With r2SCAN+rVV10//rev-vdW-DF2, we obtain for CH3 loss from Si(CH3)3(OC(CF3)(CHC(CF3)(O)))* to give Si(CH3)2(OC(CF3)(CHC(CF3)(O)))* and CH3* on Ru(0001) (remark: not checked against measurements) a reaction energy (each species adsorbed separately) of -0.66 eV. With r2SCAN+rVV10//rev-vdW-DF2, we obtain for the surface reaction CH3CCHC(CH3)O(ads) + O(ads) → CH3CCHC(CH2)O(ads) + OH(ads) on Mo(110) (remark: not checked against measurements) a reaction energy (each species adsorbed separately) of 0.50 eV.